r2SCAN+rVV10//rev-vdW-DF2 gives solid La(thd)3(bipy) (molecular crystal, space group P-1, 2 formula units per primitive cell, hypothetical packing copied from the Dy analogue) (remark: the same calculation in rev-vdW-DF2 missed its lab check on differences between like compounds) a sublimation energy excluding zero-point and thermal contributions of 225.1 kJ mol⁻¹ and an enthalpy of sublimation at 298 K of 220.7 kJ mol⁻¹.

r2SCAN-D4//rev-vdW-DF2 predicts that solid Mg(C9H15BN)2 (C9H15BN has SMILES CC1=CB(N(C)C)C=C(C)[CH-]1) (molecular crystal, space group P21/c, 2 formula units per primitive cell) (remark: the same calculation in rev-vdW-DF2 missed its lab check on differences between like compounds) has a sublimation energy excluding zero-point and thermal contributions of 115.8 kJ mol⁻¹, an enthalpy of sublimation at 298 K of 110.9 kJ mol⁻¹ and a change in D4 dispersion energy on sublimation (static, gas minus crystal) of 72.9 kJ mol⁻¹.

r2SCAN+rVV10//rev-vdW-DF2 predicts that solid Mg(C7H19Si2)2(C4H10O) (C7H19Si2 has SMILES C[Si](C)(C)[CH-][Si](C)(C)C, C4H10O has SMILES CCOCC) (molecular crystal, space group C2221, 2 formula units per primitive cell) (remark: the same calculation in rev-vdW-DF2 missed its lab check on differences between like compounds) has a sublimation energy excluding zero-point and thermal contributions of 154.4 kJ mol⁻¹ and an enthalpy of sublimation at 298 K, estimated as the static sublimation energy minus 2RT of 149.4 kJ mol⁻¹.

rev-vdW-DF2 gives solid Cr(C9H21OSi)4 (C9H21OSi has SMILES CC(C)(C)[Si](C)([O-])C(C)(C)C) (molecular crystal, space group C2/c, 2 formula units per primitive cell, an ordered model of a disordered crystal) (remark: this method missed its lab check on differences between like compounds; this functional's sublimation energies depend on the pseudopotentials) a sublimation energy excluding zero-point and thermal contributions of 188.1 kJ mol⁻¹, an enthalpy of sublimation at 298 K, estimated as the static sublimation energy minus 2RT of 183.1 kJ mol⁻¹, an E(unrelaxed isolated molecule) − E(crystal per molecule) of 196.9 kJ mol⁻¹ and a single-molecule energy change on optimisation in vacuo from the solid-state geometry of -8.8 kJ mol⁻¹.

r2SCAN-D4//rev-vdW-DF2 predicts that the sublimation Mg2(hmds)2(C7H12N3)2(s) → Mg2(hmds)2(C7H12N3)2(g) (C7H12N3 has SMILES C1CN=C2[N-]CCCN2C1) (molecular crystal, space group Pbca, 4 formula units per primitive cell, an ordered model of a disordered crystal) (remark: the same calculation in rev-vdW-DF2 missed its lab check on differences between like compounds) has a sublimation energy excluding zero-point and thermal contributions of 176.1 kJ mol⁻¹, an enthalpy of sublimation at 298 K, estimated as the static sublimation energy minus 2RT of 171.1 kJ mol⁻¹ and a change in D4 dispersion energy on sublimation (static, gas minus crystal) of 124.4 kJ mol⁻¹.

rev-vdW-DF2 gives solid Fe(C14H14O) (C14H14O has SMILES CC(CC([O-])=C1C=CC=C1)c1cc[cH-]c1) (molecular crystal, space group P212121, 4 formula units per primitive cell) (remark: this method missed its lab check on differences between like compounds; this functional's sublimation energies depend on the pseudopotentials) a sublimation energy excluding zero-point and thermal contributions of 114.2 kJ mol⁻¹, an enthalpy of sublimation at 298 K of 108.3 kJ mol⁻¹, an E(unrelaxed isolated molecule) − E(crystal per molecule) of 116.6 kJ mol⁻¹ and a single-molecule energy change on optimisation in vacuo from the solid-state geometry of -2.4 kJ mol⁻¹.

rev-vdW-DF2 predicts that the sublimation In2(dmae)2(Me)4(s) → In2(dmae)2(Me)4(g) (molecular crystal, space group Pna21) (remark: this method missed its lab check on differences between like compounds; this functional's sublimation energies depend on the pseudopotentials) has a sublimation energy excluding zero-point and thermal contributions of 120.4 kJ mol⁻¹, an enthalpy of sublimation at 298 K of 115.9 kJ mol⁻¹, an E(unrelaxed isolated molecule) − E(crystal per molecule) of 126.3 kJ mol⁻¹ and a single-molecule energy change on optimisation in vacuo from the solid-state geometry of -5.8 kJ mol⁻¹.

PBE0-D4//rev-vdW-DF2 gives solid La(C17H29)2(BH4) (C17H29 has SMILES CC(C)(C)c1cc(C(C)(C)C)[c-](C(C)(C)C)c1) (molecular crystal, space group C2/c, 2 formula units per primitive cell, hypothetical packing copied from the Dy analogue) (remark: the same calculation in rev-vdW-DF2 missed its lab check on differences between like compounds; the molecule's bonding changes as it leaves the crystal) a sublimation energy excluding zero-point and thermal contributions of 120.9 kJ mol⁻¹, an enthalpy of sublimation at 298 K, estimated as the static sublimation energy minus 2RT of 116.0 kJ mol⁻¹ and a change in D4 dispersion energy on sublimation (static, gas minus crystal) of 157.4 kJ mol⁻¹.

r2SCAN-D4//rev-vdW-DF2 predicts that the sublimation Fe2(StBu)2(NO)4(s) → Fe2(StBu)2(NO)4(g) (molecular crystal, space group C2/m, 1 formula unit per primitive cell) (remark: the same calculation in rev-vdW-DF2 missed its lab check on differences between like compounds) has a sublimation energy excluding zero-point and thermal contributions of 114.5 kJ mol⁻¹, an enthalpy of sublimation at 298 K of 108.9 kJ mol⁻¹ and a change in D4 dispersion energy on sublimation (static, gas minus crystal) of 75.8 kJ mol⁻¹.

r2SCAN-D4//rev-vdW-DF2 gives solid Fe(C5H4Cl)(C5H5) (C5H4Cl has SMILES Clc1cc[cH-]c1) (molecular crystal, space group P21/c, 8 formula units per primitive cell, an ordered model of a disordered crystal) (remark: the same calculation in rev-vdW-DF2 missed its lab check on differences between like compounds) a sublimation energy excluding zero-point and thermal contributions of 77.0 kJ mol⁻¹, an enthalpy of sublimation at 298 K, estimated as the static sublimation energy minus 2RT of 72.0 kJ mol⁻¹ and a change in D4 dispersion energy on sublimation (static, gas minus crystal) of 48.7 kJ mol⁻¹.

r2SCAN-D4//rev-vdW-DF2 gives the sublimation 1/2 Ti2(hmds)2(C3H9NSi)2(NMe2)2(s) → TiC11H33N3Si3(g) (C3H9NSi has SMILES C[Si](C)(C)[N-2]) (molecular crystal, space group C2/c, 2 formula units per primitive cell) (remark: the same calculation in rev-vdW-DF2 missed its lab check on differences between like compounds) a sublimation energy excluding zero-point and thermal contributions of 243.8 kJ mol⁻¹ and an enthalpy of sublimation at 298 K, estimated as the static sublimation energy minus 2RT of 238.8 kJ mol⁻¹.

PBE0-D4//rev-vdW-DF2 predicts that the sublimation 1/4 Na4(C8H6F6NO)4(s) → NaC8F6H6NO(g) (C8H6F6NO has SMILES C=CCN=C(C=C([O-])C(F)(F)F)C(F)(F)F) (molecular crystal, space group P21/c, 4 formula units per primitive cell, an ordered model of a disordered crystal) (remark: the same calculation in rev-vdW-DF2 missed its lab check on differences between like compounds) has a sublimation energy excluding zero-point and thermal contributions of 148.6 kJ mol⁻¹ and an enthalpy of sublimation at 298 K, estimated as the static sublimation energy minus 2RT of 143.6 kJ mol⁻¹.

r2SCAN-D4//rev-vdW-DF2 gives solid Ga(CNtBu)(tBu)3 (molecular crystal, space group P21/c, 8 formula units per primitive cell) (remark: the same calculation in rev-vdW-DF2 missed its lab check on differences between like compounds) a sublimation energy excluding zero-point and thermal contributions of 103.5 kJ mol⁻¹, an enthalpy of sublimation at 298 K, estimated as the static sublimation energy minus 2RT of 98.5 kJ mol⁻¹ and a change in D4 dispersion energy on sublimation (static, gas minus crystal) of 67.0 kJ mol⁻¹.